Computed values

With r2SCAN meta-GGA, we obtain for WNiCu<sub>2</sub> in Pmmn a formation enthalpy of 0.26 eV per atom. With r2SCAN meta-GGA, we obtain for Ba<sub>3</sub>FeTiN<sub>4</sub> in P2/c a net magnetic moment μ of 0.00 μB/atom. With the RPA on formation and cohesion (on r²SCAN's orbitals), we obtain for Sr<sub>2</sub>IrO<sub>3</sub> in Immm an atomisation energy per atom within the random phase approximation (RPA) of 5.10 eV per atom and a random-phase-approximation (RPA) formation energy of -2.15 eV per atom. With r2SCAN meta-GGA, we obtain for a (0001)-oriented Ti<sub>2</sub>N<sub>2</sub>S surface in P6<sub>3</sub>/mmc an E<sub>vac</sub> − E<sub>VBM</sub> of 6.75 eV. Calculations on Pb<sub>2</sub>TiO<sub>3</sub> in P2<sub>1</sub>/m with r²SCAN+U+rVV10 yield a cell volume per atom of 16.2 Å³ per atom. With r2SCAN meta-GGA, we obtain for InRuO<sub>4</sub> in P2<sub>1</sub>/c a density ρ of 6.74 g/cm^3, a formation energy ΔE<sub>cp</sub> relative to the most competing phases of -10 meV/atom and an energy of cohesion of 4.73 eV per atom. Calculations on Mn2VO(PO4)2 in I4cm with r²SCAN+U+rVV10 yield a theoretical E<sub>gap</sub> of 2.74 eV. With r²SCAN+rVV10, we obtain for Fe<sub>2</sub>PdS<sub>4</sub> in Cmmm a theoretical E<sub>gap</sub> of 0.00 eV. Calculations on BaHgGe2O6 in Pbcn with r2SCAN meta-GGA yield a net magnetic moment μ of 0.00 μB/atom. Calculations on CoCrZrO<sub>5</sub> in Cc with r²SCAN+U yield a net magnetic moment μ of 0.12 μB/atom. Calculations on a (100)-oriented indium orthovanadate surface in I4<sub>1</sub>/amd with r2SCAN meta-GGA yield an E<sub>vac</sub> − E<sub>VBM</sub> of 8.05 eV. Calculations on a (0001)-oriented Na<sub>2</sub>Mg<sub>3</sub>Pb<sub>2</sub> surface in R-3m with r2SCAN meta-GGA yield a vacuum work function of 2.34 eV. With r2SCAN meta-GGA, we obtain for FeGa<sub>2</sub>Al in Cmcm a cell volume per atom of 14.4 Å³ per atom. Calculations on copper(I) ferrite in P4<sub>1</sub>2<sub>1</sub>2 (transition: Néel) with HSE06 fit to orders, Monte Carlo yield a Néel temperature T<sub>N</sub> from a fit to HSE06 energies of magnetic orderings of 551 K. In experiments on CuFeO2 (delafossite, R-3m), the Néel temperature is 16 K (upper of two successive transitions, paramagnetic to antiferromagnetic I). Calculations on dwornikite (NiSO<sub>4</sub>·H<sub>2</sub>O) with HSE06 hybrid DFT yield a theoretical smallest direct band-gap energy E<sub>g</sub>,dir of 5.58 eV. Calculations on Na<sub>3</sub>Os<sub>2</sub>Sb<sub>5</sub> in P1 with r2SCAN meta-GGA yield a formation enthalpy of -0.01 eV per atom. Calculations on Ni3Al2O8 in C2/m with r2SCAN meta-GGA yield a formation enthalpy of -1.79 eV per atom. With r2SCAN meta-GGA, we obtain for LiAgGeO2 in Cm a cell volume per atom of 11.2 Å³ per atom. With r2SCAN meta-GGA, we obtain for a (001)-oriented MnNb<sub>8</sub>O<sub>7</sub> surface in P4/mmm (NSP calculation) an E<sub>surf</sub> of 1.08 J m-2. With HSE06 hybrid DFT, we obtain for La<sub>2</sub>Re<sub>3</sub>O<sub>9</sub> in Imma a net magnetic moment μ of 0.00 μB/atom. With r2SCAN meta-GGA, we obtain for PtTi<sub>2</sub>O<sub>6</sub> in Cmmm a net magnetic moment μ of 0.00 μB/atom. Calculations on Cr<sub>2</sub>Mn<sub>4</sub>GeSiC<sub>2</sub> in Amm2 with r2SCAN meta-GGA yield a bulk modulus of 139 GPa. Calculations on PtTiF<sub>7</sub> in C2/c with r²SCAN+rVV10 yield a theoretical E<sub>gap</sub> of 1.65 eV. Calculations on a (310)-oriented zircon-type scandium orthoarsenate surface in I4<sub>1</sub>/amd with r2SCAN meta-GGA yield an E<sub>surf</sub> of 0.86 J m-2. Calculations on MgAl<sub>2</sub>SiN<sub>4</sub> in Pmn2<sub>1</sub> with the RPA on formation and cohesion (on r²SCAN's orbitals) yield a random-phase-approximation (RPA) formation energy of -1.46 eV per atom and an atomisation energy per atom within the random phase approximation (RPA) of 5.38 eV per atom. Calculations on B<sub>4</sub>AsP<sub>3</sub> in P-43m with r²SCAN+rVV10 yield a density ρ of 3.62 g/cm^3, a formation energy ΔE<sub>cp</sub> relative to the most competing phases of 14 meV/atom and an energy of cohesion of 5.25 eV per atom. With r2SCAN meta-GGA, we obtain for a (311)-oriented spinel magnesium scandium selenide surface in Fd-3m an E<sub>surf</sub> of 0.67 J m-2. Calculations on a (111)-oriented vanadium monoarsenide surface in P6<sub>3</sub>/mmc with r²SCAN+rVV10 yield an E<sub>surf</sub> of 1.59 J m-2. Calculations on K<sub>2</sub>Fe<sub>2</sub>O<sub>3</sub> in P2<sub>1</sub>/c with r²SCAN+U yield a bulk modulus of 73 GPa. With r²SCAN+rVV10, we obtain for Ni<sub>2</sub>BeAs<sub>2</sub> in R3m (NSP calculation) a formation enthalpy of -0.27 eV per atom. Calculations on In<sub>2</sub>WO<sub>7</sub> in C2/c with r²SCAN+rVV10 yield a density ρ of 6.84 g/cm^3, a formation energy ΔE<sub>cp</sub> relative to the most competing phases of 72 meV/atom and an energy of cohesion of 5.20 eV per atom. Calculations on Ba2CrRuO6 in P-3m1, trigonal with r2SCAN meta-GGA yield a bulk modulus of 142 GPa.